formula & space group & case & theory & remark & result \\
\hline
HfO2(001) (monoclinic, fluorinated, bridging F: 7.6 nm⁻²) & - & C atom (in C5HF6O2; bonded to 3 F and C; C-F 1.33 to 1.34 Å, C-C 1.54 Å) of reacted hexafluoroacetylacetone (enol) (split into C5HF6O2 (on Hf) and H (on O)), θ = 0.95 nm⁻² & r²SCAN on r²SCAN+rVV10 geometries & one of several forms of this termination; the surface is metastable, as it has a lower form; other products may be lower & ground-state QTAIM charge of C 1.86 e; final-state Bader charge of C, including the core-hole charge 0.90 e; number of electrons gained by the adsorbate on core-hole formation from Bader analysis, which overestimates the charge transfer 0.11 \\
interstitial O in amorphous In2O3 & - & at a site where it rests at charge 0 as a peroxide ion, with O bonded to In at 2.21 Å, In at 2.42 Å, and O bonded to In at 2.25 Å, In at 2.32 Å, In at 2.56 Å, Fermi level at the conduction band minimum, against ½O2 & HSE & a learned potential made the glass; not checked against measurements, and a related check on crystals missed; a single hole may be bound too weakly; one site in one model & charged-state formation energy (q = -1) 0.24 eV \\
amorphous Ga-Zn mixed oxide with a molar Ga-to-Zn ratio of 1:5 & - & O atom (bonded to 1 Ga and 3 Zn; 3.19 Å from the defect) at interstitial H (charge -1; as a hydroxyl; nearest metals Zn at 2.4 Å, Zn at 2.4 Å, Zn at 2.5 Å, Ga at 2.6 Å and Zn at 2.8 Å) & r²SCAN & such values missed their lab check; a learned potential made the glass; metals trap two of the electrons, and in HSE06 such forms are almost never as stable as charge +1; the sign means little, as η is near 1 & NQCC C_Q for ¹⁷O 2.84 MHz; η (EFG) 0.91 \\
V_O + SH complex near the a-SiO2/a-InGaZnO4 interface & - & within non-crystalline InGaZnO4, 0.8 Å from interface no. 1 & TASK & one site in one model; a metastable level in HSE06; the glass itself may hold the carrier; the passivant doesn't stay bonded at the defect; includes a wider rearrangement of the stack; an unsure charge correction; the same calculation in HSE06 missed its lab check & (+5/+4) charge transition level above the VBM of amorphous InGaZnO4 1.96 eV; (+4/+3) charge transition level above the VBM of amorphous InGaZnO4 0.43 eV \\
AlN (P63mc) with Ge on 6.25% of the Al sites (3.0×10²¹ cm⁻³) & - & periodic array of neutral dopants, at the undoped r2SCAN lattice, no spin-orbit coupling & TASK on r²SCAN geometries & not checked against measurements; its carriers are neither clearly free nor bound; the conduction band edge is ill-defined & change in energy on doping of the lowest minority-spin level arising from the splitting of the conduction band edge -1.366 eV; spectral weight of the lowest level of the split conduction band edge (minority spin) 35 %; ΔE on doping, 2nd-lowest split CBM level (minority spin) 0.302 eV; spectral weight of the next-to-lowest minority-spin level formed by the splitting of the bottom of the conduction band 58 % \\
bare Nb(110) & - & ordered monolayer of the phosphonic acid C12H27O3P (R-PO(OH)2 → RPO3H* + ½ H2, R = dodecyl), 5.21 molecules per nm², 2 per cell & rev-vdW-DF2 & - & number of gauche torsions along the tails, Ng 0 per cell; ⟨N_bonds⟩ (molecule–surface) 3 per molecule; average length of the bonds between the molecule's oxygen and surface niobium 2.28 Å \\
Ni(CH2CHCH2)2* → Ni(CH2CHCH2)* + CH2CHCH2* on Si-terminated NiSi2(111) with 15.6 preadsorbed Si atoms/nm² & - & slab area 1.15 × 10⁻¹⁴ cm² per cell & RPBE//rev-vdW-DF2 & - & activation energy from the adsorbed reactant 0.06 eV; ETS relative to the gas-phase reactant -0.48 eV; ΔΔE_TS (covered − clean, each vs. gas phase) 0.96 eV \\
β-Ga2O3 & C2/m & Fe on Ga's site next to Li on Ga's site, charge -1, spin 2, on the Ga site with 4 O at a mean 1.84 Å and the Ga site with 6 O at a mean 2.00 Å, about C1 symmetry & PBEsol on HSE06 geometries & - & integrated spin density summed over all Fe sites 3.12 electrons; integrated spin density summed over all Ga sites 0.05 electrons; integrated spin density summed over all Li sites 0.01 electrons; integrated spin density summed over all O sites 0.82 electrons \\